Simulation summary

Calculations on Rb at the K position in FeKO2 in I-42d (1 in 8) with r2SCAN+rVV10 yield a net magnetic moment of the simulation cell (spin only) of 0.000 μB and a max. atomic spin moment ms of 3.633 μB. Calculations on Ge substituting for N in MgCN2 in R-3m (1 in 32) with vdW-DF2 yield a net magnetic moment of the simulation cell (spin only) of 1 μB and a max. atomic spin moment ms of 0.287 μB. Calculations on a neutral Ga vacancy (next to 1 In and 3 Te) in a sheet of In2GaTeSe2 (36-atom cell) with r2SCAN+rVV10 yield a net magnetic moment of the simulation cell (spin only) of 1 μB and a max. atomic spin moment ms of 0.289 μB. With AM05, we obtain for Mn_Zn in ZnCdTe2 in No. 115 (1 in 8) a net magnetic moment of the simulation cell (spin only) of 4.998 μB and a max. atomic spin moment ms of 4.212 μB. Calculations on Al substituting for Fe in FeF2 in Pa-3 (1 in 16) with r2SCAN+rVV10 yield a net magnetic moment of the simulation cell (spin only) of 59 μB and a max. atomic spin moment ms of 3.585 μB. With PBEsol+U, we obtain for Br_O (2-fold site) in palmierite-type V2Sr3O8 (1 in 16) a net magnetic moment of the simulation cell (spin only) of 1 μB and a max. atomic spin moment ms of 1.038 μB. Calculations on Cl substituting for O in antiperovskite Ba3SnO in Pm-3m (1 in 8) with r2SCAN+rVV10 (remark: doubtful) yield a net magnetic moment of the simulation cell (spin only) of 0.000 μB and a max. atomic spin moment ms of 0.000 μB. With PBEsol, we obtain for F_O (site 11 of 14) in La2Si2O7 in No. 1 (1 in 28) (remark: doubtful: two programs disagree under PBEsol) a net magnetic moment of the simulation cell (spin only) of 1 μB. With GAM, we obtain for Co_Cu in InCuSiTe4 in No. 82 (1 in 5) a net magnetic moment of the simulation cell (spin only) of 1.999 μB and a max. atomic spin moment ms of 1.765 μB. With r2SCAN, we obtain for F_O (next to 3 Co and 1 Cu) in CrCoCu2O4 in No. 12 (1 in 16) a net magnetic moment of the simulation cell (spin only) of 9 μB and a max. atomic spin moment ms of 2.658 μB. With PBEsol, we obtain for Ga_Sn in Sn2RbCl5 in No. 140 (12.5% Ga) a net magnetic moment of the simulation cell (spin only) of 1 μB and a max. atomic spin moment ms of 0.377 μB. Calculations on neutral V_Pb in PbCuF6 in No. 2 (32-atom cell) with r2SCAN (remark: doubtful: a missing or small moment may come from starting with too little spin, or none) yield a net magnetic moment of the simulation cell (spin only) of 4 μB and a max. atomic spin moment ms of 1.089 μB. With r2SCAN+rVV10, we obtain for neutral W_Te in Mo2WS5Te in No. 156 (36-atom cell) a net magnetic moment of the simulation cell (spin only) of 2 μB and a max. atomic spin moment ms of 1.190 μB. Calculations on Ag_Ni (site 2 of 2) in Ni4MgO8 in No. 166 (1 in 8) with WC (remark: doubtful: the moment doesn't fit the electron count, so bands are partly filled on this k-mesh) yield a net magnetic moment of the simulation cell (spin only) of 2.065 μB and a max. atomic spin moment ms of 1.568 μB. Calculations on Hf_Cd in sphalerite-type CdTe (1 in 16) with PBEsol (remark: doubtful: the moment doesn't fit the electron count, so bands are partly filled on this k-mesh) yield a net magnetic moment of the simulation cell (spin only) of 1.75 μB and a max. atomic spin moment ms of 0.616 μB. With r2SCAN, we obtain for a neutral Mg vacancy in CsLiMgS2 in C2/m (30-atom cell) a net magnetic moment of the simulation cell (spin only) of 2 μB and a max. atomic spin moment ms of 0.395 μB. With r2SCAN+rVV10, we obtain for neutral Rh_i in RhHgF6 in No. 148 (32-atom cell) a net magnetic moment of the simulation cell (spin only) of 1 μB and a max. atomic spin moment ms of 0.208 μB. Calculations on Ni_Mg in rock salt MgSe (1 in 27) with PBEsol yield a net magnetic moment of the simulation cell (spin only) of 2 μB and a max. atomic spin moment ms of 1.230 μB. With r2SCAN+rVV10, we obtain for Ba_Hf in CdI2-type HfS2 (1 in 9) a net magnetic moment of the simulation cell (spin only) of 2 μB and a max. atomic spin moment ms of 0.279 μB. Calculations on neutral Pu_Sr in PuSrO4 in No. 166 (24-atom cell) with HSE12s yield a net magnetic moment of the simulation cell (spin only) of 14 μB and a max. atomic spin moment ms of 3.047 μB. Calculations on P substituting for S in InGaSSe in C2/m (1 in 6) with r2SCAN+D3(BJ) (remark: doubtful) yield a net magnetic moment of the simulation cell (spin only) of 0.355 μB and a max. atomic spin moment ms of 0.141 μB. With r2SCAN, we obtain for Fe_Cr (site 2 of 2) in CrRbCl3 in No. 15 (1 in 8) (remark: not the ground state) a net magnetic moment of the simulation cell (spin only) of 32 μB and a max. atomic spin moment ms of 3.606 μB. With PBEsol, we obtain for neutral Ca_i in CoCa5O6 in No. 12 (36-atom cell) a net magnetic moment of the simulation cell (spin only) of 7 μB and a max. atomic spin moment ms of 2.275 μB. Calculations on Bi_Ca (next to 5 Br and 1 Cl) in Ca2Br3Cl in No. 6 (1 in 8) with AM05 yield a net magnetic moment of the simulation cell (spin only) of 0.999 μB and a max. atomic spin moment ms of 0.567 μB.